Computed values

[r2SCAN+rVV10] CuYBaSe₃ (space group P2₁/m): hole effective mass along [010] = 0.47 m_e, hole mass along an axis tilted 14° from [101] = 5.8 m_e, hole mass along an axis tilted 12° from [101̄] = 28 m_e
[r2SCAN+rVV10] C7H9LiO9S (space group P-1): m*h,a = 1.2 m_e
[r2SCAN+U] VRb₃OF₅ (space group I4mm): ab-plane hole mass = 25 m_e
[DFT-r2SCAN] Rb3ReH8 (space group I-42m): ab-plane hole mass = 14 m_e, effective hole mass along the crystallographic c axis = 13 m_e
[DFT-r2SCAN] CoLi₇N₄ (space group P4₂/nmc): ab-plane hole mass = 0.91 m_e, effective hole mass along the crystallographic c axis = 5.9 m_e
[DFT-r2SCAN] InNaSe₂ (space group R3̄m): ab-plane hole mass = 0.52 m_e, effective hole mass along the crystallographic c axis = 4.5 m_e
[DFT-r2SCAN] Ca2(AsO4)Cl (space group Pbcm): hole effective mass along [010] = 0.71 m_e, effective hole mass along the crystallographic c axis = 33 m_e
[r2SCAN+U+rVV10] CrScCl₆ (space group C2): hole mass along an axis tilted 6° from [101] = 2.7 m_e, hole effective mass along [010] = 4.8 m_e, hole mass along an axis tilted 6° from [101̄] = 7.9 m_e
[r2SCAN+rVV10] IrInCl₆ (space group C2): m*h,a = 1.5 m_e, effective mass of holes along c* = 2.3 m_e, hole effective mass along [010] = 7.4 m_e
[DFT-r2SCAN] AmSr₂SbO₆ (space group P2₁/c): hole effective mass along [010] = 3.3 m_e, hole eff. mass (6° from c) = 3.9 m_e, effective hole mass along a direction tilted 6° from the normal to the b–c plane = 8.7 m_e
[r2SCAN+rVV10] ThMnNa₂Se₄ (space group P2/m): hole effective mass along [010] = 0.64 m_e, mh* along [101] = 0.83 m_e, hole mass along an axis tilted 3° from [101̄] = 24 m_e
[DFT-r2SCAN] ErAsTe (space group Pnma): m*h,a = 0.22 m_e, hole effective mass along [010] = 0.37 m_e, effective hole mass along the crystallographic c axis = 0.99 m_e
[DFT-r2SCAN] Pu₂Te₄O₁₁Cl₂ (space group P1̄): effective hole mass along a direction tilted 17° from the normal to the b–c plane = 3.5 m_e, hole mass along an axis tilted 12° from [11̄1̄] = 7.9 m_e, hole mass along an axis tilted 9° from [011̄] = 25 m_e
[DFT-r2SCAN] MgSnTeO6 (space group P-31c): ab-plane hole mass = 16 m_e, effective hole mass along the crystallographic c axis = 2.2 m_e
[DFT-r2SCAN] K4YPu3O12 (space group I4/mmm): ab-plane hole mass = 8.9 m_e, effective hole mass along the crystallographic c axis = 1.9 m_e
[DFT-r2SCAN] YNb3S6 (space group P63/mcm): ab-plane hole mass = 0.60 m_e, effective hole mass along the crystallographic c axis = 0.41 m_e